Calculated properties

| Crystal | Symmetry | System | Theory | Remark | Result |
|---|---|---|---|---|---|
| TiWO5 | Pmn21, No. 31 | - | MACE-MPA-0 (machine-learned potential) | - | B0 146 GPa |
| ZrTiSiGe | Pm, No. 6 | neutral C_i, periodic cell with 32 atoms | r²SCAN | - | DOS within ~0.4 eV of EF 0.362 states/eV per atom |
| Si5GeN8 | I-4 | - | GGA-PBE | - | maximum zone-centre vibrational frequency of the computational cell 921.1 cm^-1; ΔH_mix relative to Si3N4 (I-43d) and Ge3N4 (I-43d) 4.697 meV/atom |
| Al7Te10 | R32, No. 155 | Zn_Al (site 3 of 3), 1 out of 14 | GGA-PBEsol | - | ΔE_sub 0.60 eV |
| α-GeSe | - | 2D sheet, 3-layer slab | DFT-LDA | - | cleavage energy 0.46 J m-2 |
| Pt3Ni5Si4 | P3m1, No. 156 | - | GGA-PBE | - | DOS within ~0.4 eV of EF 0.423 states/eV per atom |
| rutile CrO2 | - | (100) surface, film thickness 8.8 Å | GGA-PBE | - | work function φ 5.89 eV |
| Ir3RuRh6Ni2Al12 | Fmm2 | - | GGA-PBE | - | calculated band gap 0.00 eV |
| Ta5NbC6 | C2/m, No. 12 | - | SevenNet-0 (machine-learned potential) | - | shear modulus (VRH average) 128.8 GPa; isotropic Young's modulus in the Voigt–Reuss–Hill (VRH) scheme 339.5 GPa |
| GaIn5N6 | P3m1, No. 156 | neutral V_N (site 5 of 6), 36-site supercell, all Δμ = 0 relative to the elemental phases | revPBE+D3(BJ) | doubtful: it includes the strain energy of another functional's geometry | formation enthalpy 1.75 eV |
| Cs2BrCl | P4/mmm, No. 123 | - | r²SCAN | - | ε(0) 8.0 |
| Ti2PtNiSi2 | P21/m | (010) surface, 7.4 Å film | GGA-PBEsol | - | surface formation energy 2.69 J m-2 |